First-principles data

Compound; Symmetry; Case; Method; Remark; Result
isolated neutral Be–As atom pair; -; lowest potential curve found, separated-atom asymptote set to zero; scalar-relativistic LDA; not checked against measurements; "energy relative to the separated atoms at R = 0.35 Å 769.8 eV; energy relative to the separated atoms at R = 0.4 Å 561.9 eV; energy relative to the separated atoms at R = 0.45 Å 414.4 eV; energy relative to the separated atoms at R = 0.5 Å 306.5 eV; energy relative to the separated atoms at R = 0.6 Å 171.8 eV; energy relative to the separated atoms at R = 0.7 Å 101.4 eV"
amorphous InGaZnO4 (a-InGaZnO4); -; "Ga atom (neighbours O at 1.81, 1.84, 1.85 and 1.89 Å; nearest metal Ga at 2.92 Å; 4.47 Å from the defect) at an O vacancy (charge +1; the missing O was bonded to 1 Ga and 2 Zn; nearest metals Zn at 1.8 Å, Ga at 1.8 Å, Zn at 2.3 Å, Zn at 2.6 Å and Zn at 3.2 Å)"; LAK on r²SCAN geometries; "not checked against measurements; a learned potential made the glass; it may ionize in a larger cell; the isotropic part lacks core polarization; this form is never the stable one in HSE06"; "⁶⁹Ga Fermi-contact hyperfine constant 92.0 MHz; ⁶⁹Ga principal hyperfine coupling (smallest in magnitude) 89.0 MHz; ⁶⁹Ga hyperfine coupling A_yy (intermediate-magnitude principal value) 89.0 MHz; ⁶⁹Ga hyperfine principal value (largest in magnitude) 99.0 MHz"
α-cristobalite SiO2(101) with 4.9 single silanols per nm², after replacing 1.2 OH per nm² by F; -; reaction OH(surface) + 1/2 F2(g) → F(surface) + 1/2 O2(g) + 1/2 H2(g), 1.63 nm² cell; RPBE//r²SCAN+rVV10; not checked against measurements; mean reaction energy between zero coverage and this coverage -0.76 eV
amorphous In-Ga-Zn-O (In:Ga:Zn = 2:1:1); -; "O atom (bonded to 1 In, 1 Ga and 1 Zn; 3.08 Å from the defect) at interstitial H (charge -1; as H on metal; nearest metals Zn at 1.5 Å, Ga at 2.1 Å, In at 2.6 Å, In at 3.2 Å and Ga at 3.5 Å)"; r²SCAN; "such values missed their lab check; a learned potential made the glass; usually not the lowest form at this charge; the sign means little, as η is near 1"; "NQCC C_Q for ¹⁷O -2.31 MHz; η_Q 0.96"
zinc-blende AlAs; F-43m; Ge on Al's site; DD-RSH-CAM; "a lower state may be missing; this method missed its lab check on levels"; "no-phonon line energy for hole trapping by the defect in charge state 0 1.96 eV; relaxation energy for hole capture in charge state 0 0.23 eV; average phonon energy ⟨ħω⟩ for hole trapping at a defect of charge 0 35 meV; lower limit on the Huang–Rhys factor for hole capture by a center of charge 0 6.6; classical barrier for nonradiative hole capture in charge state 0 3.23 eV; free-to-bound emission peak (radiative hole capture, initial q = 0) 1.73 eV"
gas-phase H2 activation by Ni(CO)3 through oxidative addition to yield NiH2(CO)3; -; -; ωB97X-D3(BJ); -; "S(TS) − ΣS(isolated starting reactants) at 298 K and 1 bar for step 2 of 2 on the singlet path -116.6 J/(mol K); change in zero-point energy from the free reactants to the transition state of step 2 of 2 on the singlet surface 9.7 kJ mol⁻¹"
gas-phase dissociative ionization e⁻ + HfCp2Cl2 → HfCp2Cl + Cl⁺ + 2 e⁻; -; -; PBE0-D3(BJ)//ωB97X-D3(BJ); not checked against measurements; thermochemical threshold at 0 K 17.55 eV
vacuum-separated ZrO2 (100) slab containing 8 cation planes and constructed from the tetragonal structure (space group P42/nmc); -; indexing cell 3.6 Å × 3.6 Å × 5.2 Å, H2O uptake of 1 per 37 Å² per side; one-shot HSE06 on r²SCAN+rVV10 orbitals and geometries; "the same calculation in r2SCAN+rVV10 missed its lab check; it may have no barrier to the lower form; rough, as the bare film leaves this phase; only metastable"; average adsorption energy E_ads per H2O molecule, referenced to the clean slab (negative if favourable) -1.137 eV
reaction InClBr2(g) → InBr2(g) + Cl(g); -; -; CCSD(T)//ωB97X-D3(BJ); not checked against measurements; BDE at 0 K 3.64 eV
hydroxylated m-HfO2(001) (7.6 bridging OH nm⁻²) after exchange of 0.9 OH nm⁻² for Cl; -; reaction OH(surface) + HCl(g) → Cl(surface) + H2O(g), 1.05 nm² supercell; rev-vdW-DF2//r²SCAN+rVV10; not checked against measurements; mean reaction energy between zero coverage and this coverage 0.08 eV
one W dopant at a first-layer Rh lattice site of the Rh(110) slab; -; -; RPBE on rescaled rev-vdW-DF2 geometries; the same calculation in rev-vdW-DF2 missed its lab check on pure metals; "W_Rh defect formation energy with chemical potentials from solid W and solid Rh -0.32 eV; E_segr from a like site at 5.2 Å depth to this site (negative if exothermic) 0.76 eV"
Cu native-oxide surrogate, Cu2O(100) with 5.6 bridging OH per square nanometer; -; "H2 adsorbed on a full inhibitor layer of ethanol (bound by EtOH + OH* → C2H5O* + H2O; 5.6 per nm²), surface cell area 1.43 nm²"; transition-state theory on optB88-vdW//r²SCAN+rVV10; r2SCAN+rVV10 missed its lab check on layers' densities and losses; "log10(k_des/s⁻¹) for molecular desorption at 150 °C 11.9; log10(k_des/s⁻¹) for molecular desorption at 250 °C 11.9; log10(k_des/s⁻¹) for molecular desorption at 350 °C 11.8; log10(k_des/s⁻¹) for molecular desorption at 450 °C 11.7"
one Sb atom on free-standing monolayer 1T-ZrS2 with one S vacancy in the upper face; -; -; HSE06+rVV10 on r²SCAN+rVV10 geometries; "the same calculation in r2SCAN+rVV10 missed its lab check; may not be converged"; "E_b at the lowest-energy site, relative to the free atom (positive = bound) 3.23 eV; energy at the penetration transition state, referenced to the free atom 0.50 eV; energy relative to an adatom on the pristine sheet at its deepest site -2.84 eV; energy relative to an adatom on the pristine sheet at the transition state for passing through 0.89 eV"
bare Ru(0001) surface; -; "reaction HfCpCl3 → Hf(C5H5)Cl2* + Cl* (HfCpCl3 = trichloro(cyclopentadienyl)hafnium) at a full inhibitor layer of aniline (bound by aniline → C6H6N* + ½ H2; 1.9 per nm²), surface cell area 1.57 nm²"; rev-vdW-DF2//r²SCAN+rVV10; "not checked against measurements; an unconfirmed saddle; the inhibitors move aside, over an unknown barrier"; "transition-state energy referenced to the reactants at infinite separation -0.54 eV; energy barrier with respect to the adsorbed state 1.61 eV; shift of the transition-state energy by the inhibitor, inhibited less uninhibited surface, each at its best site 1.85 eV"
amorphous Al2O3 with 7.2 OH per nm²; -; reaction benzaldehyde → benzaldehyde* (bound by its C and its O), 1.11 nm² cell, gas at 10 Pa; transition-state theory on rev-vdW-DF2//r²SCAN+rVV10; "this method missed its lab check on sticking probabilities; one patch of a glass that a learned potential made; the product can fall back, so it assumes a further step that takes 1 s; the product is barely a minimum; the slab has a lower form; with estimated vibrations"; "log10 of the net rate per site in s⁻¹ at 150 °C, for this reaction in the absence of competing ones -15.9; log10 of the net rate per site in s⁻¹ at 250 °C, for this reaction in the absence of competing ones -15.8; log10 of the net rate per site in s⁻¹ at 350 °C, for this reaction in the absence of competing ones -15.8; log10 of the net rate per site in s⁻¹ at 450 °C, for this reaction in the absence of competing ones -15.7"
diamond cubic Si; Fd-3m; interstitial K, charge +1; HSE06; -; "potassium–silicon distance for the 4 closest silicon neighbors 2.56 angstrom; harmonic potassium–silicon stretch constant for the 4 closest silicon atoms 6.6 eV/Å²; K–Si distance (5th to 10th nearest Si atoms) 2.82 angstrom; radial spring constant between potassium and the 5th to 10th closest silicon atoms 3.6 eV/Å²"
Ca and Ta co-doped wurtzite GaN (16.7% and 8.33% of cation sites, respectively); -; zero pressure, single Ga36Ca8Ta4N48 SQS realization, uniform (no nucleation or domain walls) switching through the layered hexagonal structure; r²SCAN+rVV10; -; "volume per cation site at the transition state 24.00 Å3; c/a ratio at the saddle point 1.333; computed VBM–CBM gap (at the transition state) 1.59 eV"
elementary step CH3CHOH* + * → CH3CHO* + H* on Mo(110); -; -; rev-vdW-DF2; not checked against measurements; reaction energy at infinite separation of the adsorbed species -1.27 eV
O adlayer on the Si-terminated Mo5Si3(110) surface; -; supercell area of 1.01 nm²; optB88-vdW//rev-vdW-DF2; "not checked against measurements; the surface itself rearranges; at best metastable in rev-vdW-DF2"; E_form per adsorbate (mean, 23.9 nm⁻², O2(g) reference) -3.38 eV
TiN(001)/a-Ta2O5/TiN(001) stack with 5.2 extra O atoms per nm²; -; "Ti atom (bonded to 6 N at 2.11 to 2.14 Å; 4.3 Å into the electrode from the electrode's outer plane) in a stack"; PBEsol ΔSCF on r²SCAN geometries; "atoms' shifts narrowly missed their lab check; one small model of the interface"; "Ti 2p3/2 CEBE (zero at E_F, scale calibrated to one measured line) 455.48 eV; Ti 2p chemical shift from the mean binding energy in the electrode interior -0.02 eV; Ti 2p BE shift due to initial-state effects, relative to the average BE inside the electrode -0.02 eV; Ti 2p ΔBE (screening contribution, vs. electrode-interior average) 0.00 eV"
gas-phase dissociative ionization e⁻ + SiMe(NHMe) → Si(NHMe) + CH3⁺ + 2 e⁻; -; -; CCSD(T)//ωB97X-D3(BJ); not checked against measurements; thermochemical threshold at 0 K 12.90 eV
wet-etch step in which aqueous OH⁻ breaks the Si-H bond of the silicon model cluster SiH(SiH3)2-H; -; 6 additional explicit H₂O, etchant at 1 mol L⁻¹, associative reaction path; LC-ωPBE-D3(BJ)/SMD//B3LYP-D4; this method missed its lab check; "ΔG of the reactant complex vs. separated reactants (25 °C) 24.1 kJ mol⁻¹; G_rel of the 1st TS (forming Si–O bond, 25 °C, zero at separated reactants) 53.1 kJ mol⁻¹; relative Gibbs energy of the intermediate adduct (25 °C, separated reactants taken as zero) 42.8 kJ mol⁻¹; free energy of the second transition state (Si–H bond breaking and hydrogen transfer) with respect to the isolated reactants at 25 °C 68.9 kJ mol⁻¹; Gibbs free energy of the product complex relative to the separated reactants at 25 °C -50.5 kJ mol⁻¹"
amorphous Si3N4 with surface densities of 4.3 NH2 and 4.3 NH per nm²; -; "reaction N-H* + HfCp2Me2 → N-Hf(C5H5)2Me* + CH4 (HfCp2Me2 = bis(cyclopentadienyl)dimethylhafnium) at a full inhibitor layer of acetic acid (bound by AcOH + NH2* → C2H3O2* + NH3; 4.3 per nm²), less one molecule per cell,, surface cell area 1.16 nm²"; optB88-vdW//r²SCAN+rVV10; "not checked against measurements; its edge-sharing tetrahedra may be unusually reactive; one patch of a glass that a learned potential made; the slab has a lower form"; "transition-state energy referenced to the reactants at infinite separation 0.51 eV; energy barrier with respect to the adsorbed state 1.64 eV; shift of the transition-state energy by the inhibitor, inhibited less uninhibited surface, each at its best site 0.55 eV; ΔE_rxn (separated reactants → adsorbed products) -1.63 eV; reaction energy from the separated reactants to the separated products -1.40 eV"
clean (110) surface of RuAl; -; N atom (bonded to 2 C and Al) of intact adsorbed Al(NMe2)3, surface coverage 1.00 nm⁻²; RPBE ΔSCF on r²SCAN+rVV10 geometries; not checked against measurements; core-level N 1s binding-energy shift (relative to N bonded to 2 C and Al in gaseous Al(NMe2)3, after adding the adsorbate-free surface's work function) -0.77 eV
amorphous In-Ga-Zn-O (In:Ga:Zn = 5:1:6); -; "Ga atom (bonded to 4 O; 2.57 Å from the defect) at interstitial H (charge +1; as a hydroxyl; nearest metals Zn at 2.5 Å, In at 2.5 Å, Ga at 2.6 Å, Zn at 2.7 Å and Zn at 3.0 Å)"; HSE06 on r²SCAN geometries; "such values missed their lab check; a learned potential made the glass; includes a lasting rearrangement of the glass"; ⁷¹Ga quadrupolar coupling constant C_Q -20.5 MHz
wurtzite-type Al0.75Sc0.25N with boron substituted on 8.33% of the cation sites; -; (0001) film, biaxial strain ε = +3%, one quasi-random cation arrangement in an Al32Sc12B4N48 cell; r²SCAN+rVV10; -; "effective CN of Al 3.9; d_mean(Al), bond length 1.917 angstrom; effective CN of B 2.9; d_mean(B), bond length 1.513 angstrom; effective CN of Sc 4.1; d_mean(Sc), bond length 2.107 angstrom"
the gas-phase dissociative electron attachment e⁻ + ZrO(OH) → Zr(OH) + O⁻; -; -; PBE0-D3(BJ)//ωB97X-D3(BJ); not checked against measurements; thermochemical threshold at 0 K 6.36 eV
Mg-doped Ta(110) (one substitutional dopant, site 2.2 Å below the surface); -; -; rev-vdW-DF2; "this method missed its lab check on pure metals; run without spin, though it may be magnetic"; "Mg_Ta defect formation energy with chemical potentials from solid Mg and solid Ta 1.33 eV; E_segr from a like site at 4.6 Å depth to this site (negative if exothermic) 0.26 eV"
amorphous ternary oxide containing indium and zinc in a mole ratio of 1 to 3; -; "In atom (bonded to 6 O; 3.66 Å from the defect) at an O vacancy (charge 0; the missing O was bonded to 1 In and 3 Zn; nearest metals Zn at 1.7 Å, Zn at 1.8 Å, In at 2.0 Å, Zn at 2.4 Å and In at 3.3 Å)"; HSE06 on r²SCAN geometries; "such values missed their lab check, which had only other elements; a learned potential made the glass"; C_Q (e²qQ/h) of ¹¹⁵In 55 MHz
amorphous In-Ga-Zn-O (In:Ga:Zn = 1:1:2); -; "O atom (bonded to 2 Ga and 1 Zn; to 1 Ga and 2 Zn without the defect; 3.24 Å from the defect) at an O vacancy (charge +2; the missing O was bonded to 2 In and 2 Zn; nearest metals Zn at 2.0 Å, In at 2.4 Å, In at 2.4 Å, Zn at 3.0 Å and Ga at 3.4 Å)"; LAK on r²SCAN geometries; "such values missed their lab check; a learned potential made the glass; includes a lasting rearrangement of the glass"; NQCC C_Q for ¹⁷O 4.24 MHz
amorphous In-Ga-Zn-O (In:Ga:Zn = 1:3:2); -; "Ga atom (bonded to 4 O; 3.94 Å from the defect) at an O vacancy holding one H (charge -1; as H on metal; the missing O was bonded to 1 In and 2 Ga; nearest metals Ga at 1.8 Å, Ga at 2.0 Å, Ga at 2.8 Å, In at 3.0 Å and Zn at 3.3 Å)"; HSE06 on r²SCAN geometries; "such values missed their lab check; a learned potential made the glass; metals trap two of the electrons, and in HSE06 such forms are almost never as stable as charge +1; includes a lasting rearrangement of the glass"; ⁷¹Ga quadrupolar coupling constant C_Q 6.6 MHz
o-Hf0.5Zr0.5O2 (Pca2₁, polar) with 6.25% of O sites vacant and uncompensated; -; cell and ions relaxed to zero stress, single Hf16Zr16O60 SQS cell; HSE06; not checked against measurements; computed VBM–CBM gap (counting any defect levels) 2.13 eV